Simulation summary

We ran r²SCAN+rVV10 with HSE06 band edges on F-43m InP(110) on R3m BaTiO3(11-20) and found that its barrier height for holes going from InP to BaTiO3 is 3.14 eV and its barrier height for electrons going from BaTiO3 to InP is 0.86 eV.